Computed values

PdPtF8 (Imm2) was studied in r2SCAN (remark: doubtful), where its CBM effective mass equals 3.14 m_e.

A (101)-oriented film of Ra2TeH2 (roughly 8 angstroms thick, using the ordered phase's crystallographic axes, outermost hydrogen atoms replaced by fluorine) was studied in HSE06, where its electron affinity equals 0.83 eV.

Within r2SCAN+rVV10, the (11-20) surface of NiAgCu5 (R3m) (3.9 Å film) (remark: doubtful) is found to have a N(E) within ~0.2 eV of EF of 0.377 states/eV per atom and a spin polarization near the Fermi level of -30.37 %.

Within HSE06, the (100) Sr2GeAsSb surface (P-1, No. 2) (slab thickness = 13.5 Å) is found to have a theoretical band gap of 0.90 eV.

The (001) surface of LiCrGe2O6 (C2/c) (10.2 Å film) was studied in r2SCAN+rVV10, where its ionization potential equals 6.17 eV.

the (100) ordered AgCl0.5Br0.5 surface (Fmm2, No. 42) (slab thickness = 11.2 Å) was studied in HSE06, where its ionization potential equals 6.97 eV.

Within LDA, Mg3Ca5C16 (Fmmm, No. 69) (remark: doubtful: it includes the strain energy of another functional's geometry) is found to have a formation energy referenced to the P42/mnm phases of MgC2 and CaC2 of 11.57 meV per atom.

A Fe substitutional on Ti (Fe_Ti) in TiLu2MgO6 (P21/c, No. 14) (1 in every 4 substituted) was studied in HSEsol (remark: doubtful), where its theoretical largest energy gap near the Fermi level equals 2.278 eV.